DFT results

* amorphous GaZnO_x (Ga/Zn = 1/5), O atom (bonded to 1 Ga and 2 Zn; 3.76 Å from the defect) at interstitial H (charge -1; as a hydroxyl; nearest metals Zn at 2.2 Å, Ga at 2.3 Å, Zn at 2.5 Å, Zn at 2.6 Å and Zn at 2.7 Å): r2SCAN meta-GGA (remark: not checked against measurements; a learned potential made the glass; metals trap two of the electrons, and in HSE06 such forms are almost never as stable as charge +1; includes a lasting rearrangement of the glass; without the cell's charged background, about 0.2 eV higher per unit of positive charge; with the core hole its sign may differ) initial-state O 1s binding-energy shift (relative to its element's mean in the defect-free film) -0.61 eV, initial-state O 1s binding-energy shift (relative to the same atom without the defect) -0.41 eV
* C (Fd-3m), carbon vacancy (V_C), charge +1, spin 1/2, about C2v symmetry, nucleus: C with 3 C at 1.48 to 1.50 Å, with the most spin, mean of 2 alike: r²SCAN on HSE06 geometries net spin on the atom (in its Voronoi cell) 0.517 electrons
* free-standing α-Al2O3(01-12) slab (corundum, R-3c) with 8 cation layers, indices based on a 4.8 × 4.8 × 13.0 Å unit cell, F substituted for 1 O per 24 Å² on each face, 2 F per O removed: r²SCAN on r²SCAN+rVV10 geometries (remark: not checked against measurements) surface energy (mean of both faces, relative to the crystal and free HF and H2O at 0 K) 0.61 J/m², energy relative to the bulk α (corundum, R-3c) phase and free HF and H2O at 0 K 115.1 meV per cation, energy change from the bare film (per O replaced by 2 F, taking up HF and giving off H2O, negative if favorable) -2.043 eV, magnitude of the difference between its faces' vacuum levels 0.01 eV
* gaseous Nb(vinyl)Cl4: PBE0-D3(BJ) Nb-C distance (centre to ligand) 2.121 Å, shortest Nb-Cl distance (centre to ligand) 2.269 Å, longest Nb-Cl distance (centre to ligand) 2.313 Å, intrinsic atomic orbital charge on the central Nb 1.30 e, Bader charge on the central Nb 2.35 e
* zinc blende Al0.67Sc0.33N with Mg on 8.33% of the cation sites and Ti on 8.33% of the cation sites, stress-free, one quasi-random Al24Sc16Ti4Mg4N48 cell: HSE06 on r²SCAN+rVV10 geometries (remark: not checked against measurements) energy relative to the wurtzite phase 122.6 meV per formula unit
* pristine NiAl (110) facet, surface Ni atom (bonded to 6 Al and 3 Ni, and to Cl of the adsorbate; 0.2 Å below the adsorbate-free surface's top heavy atom) beside reacted SOCl2 (split into OS (on Al and Ni) and 2 × Cl (on Al and Ni)), adsorbate coverage of 1.08 per nm²: r²SCAN on r²SCAN+rVV10 geometries (remark: other products may be lower) Bader charge of Ni (ground state) -1.47 e, Bader charge of Ni (with the core hole, counting its charge) -0.70 e
* Mo2CoB2 (Immm), J ∥ [010] on (100), single crystal, Fuchs-Sondheimer-type diffuse surfaces with p = 0: r²SCAN + a Boltzmann size-effect model (remark: not checked against measurements; its bulk resistivity comes from a calculation that missed its lab check) thin-film resistivity at 295 K (5 nm thick) 23.7 μΩ cm, thin-film resistivity at 295 K (10 nm thick) 19.6 μΩ cm, thin-film resistivity at 295 K (20 nm thick) 17.6 μΩ cm
* otherwise bare Si(001)-(2×1) with one Ga atom immediately beneath the site, reaction H* + H* → H2(g) (recombinative desorption) at neighbouring atoms of two dimers in one row (Si-H and Si-H), slab model with a 2.36 nm² lateral cell: r²SCAN+rVV10 (remark: not checked against measurements; a bare dimer is flat rather than buckled in some state; other bonds change too) reaction energy (to the separated products) 1.96 eV
* an isolated pair of neutral Mg and Lu atoms, lowest electronic state found: scalar-relativistic r²SCAN highest occupied orbital energy (2 Å apart) -3.65 eV, highest occupied orbital energy (2.2 Å apart) -3.77 eV, highest occupied orbital energy (2.4 Å apart) -3.49 eV, highest occupied orbital energy (2.6 Å apart) -3.62 eV, highest occupied orbital energy (2.8 Å apart) -3.45 eV, highest occupied orbital energy (3 Å apart) -3.30 eV
* Ru(0001), with a quarter layer of O in hcp hollows (2×2), C atom (bonded to 3 H and C; one of 3 alike) of intact adsorbed NEt3, coverage 0.99 per nm²: r²SCAN+rVV10 bond length C-H 1.09 Å, bond length C-C 1.51 Å, height above the adsorbate-free surface's top heavy atom 3.2 Å
* an N vacancy near the interface of Si3N4 on the polar faces of GaN, 3.9 Å into the GaN from interface 1, the Ga face, (0001), of GaN against Si3N4, total charge +2, reaction: H in the N vacancy → the vacancy + H on a nearby anion: r2SCAN meta-GGA (remark: one path at one site in one model; a higher saddle may be missing; not checked against measurements) forward barrier 2.21 eV
* CoSi2 (Fm-3m), substitutional argon on the cobalt site (Ar_Co): r²SCAN + defect scattering theory (remark: not checked against measurements) residual resistivity in the dilute limit 20.4 μΩ cm per at.%
* amorphous In-Ga-Zn-O (In:Ga:Zn = 2:1:3), In atom (with a share of the trapped electrons; neighbours O at 2.13, 2.14 and 2.25 Å; nearest metal In at 2.82 Å; 4.56 Å from the defect) at interstitial H (charge -1; as a hydroxyl; nearest metals Zn at 2.4 Å, Ga at 2.5 Å, In at 2.7 Å, In at 2.7 Å and In at 2.7 Å): r2SCAN meta-GGA (remark: such values missed their lab check, which had only other elements; a learned potential made the glass; metals trap two of the electrons, and in HSE06 such forms are almost never as stable as charge +1; includes a lasting rearrangement of the glass; the sign means little, as η is near 1) quadrupole coupling C_Q of ¹¹⁵In -289 MHz, field-gradient asymmetry η 0.94
* baddeleyite-type HfO2, substitutional sulfur on the oxygen site (S_O), on O bonded to 3 Hf at 2.08 Å on average, magnetization 1 μB per cell at charge +3 and 0 μB per cell at charge +2: DD-r²SCAN + one-dimensional multiphonon theory with HSE06 coupling (remark: it has rearranged away from the named sites; one charge is never the lowest (negative U); the host also self-traps holes; from an extrapolated curve; the repulsion is overstated; such values missed their lab check badly, and real capture can be far faster) direct multiphonon capture cross-section at 300 K (hole capture at charge +2) 1.6e-22 cm²
* hexagonal La2O3 (P-3m1), interstitial O, charge +1, spin 1/2, about Ci symmetry, nucleus: La with 7 O at 2.29 to 2.73 Å, 2.58 Å from the atom with the most spin, mean of 2 alike: r²SCAN on HSE06 geometries (remark: this charge is never the stable one; the isotropic part lacks core polarization) isotropic ¹³⁹La hyperfine coupling a -7.93 MHz, axial ¹³⁹La hyperfine coupling b (A∥ = a + 2b) 1.60 MHz
* OAc⁻ formation from Rh(OAc)3 by gas-phase DEA with loss of neutral Rh(OAc)2: ωB97M-V//ωB97X-D3(BJ) (remark: not checked against measurements) thermochemical threshold energy at 0 K -0.22 eV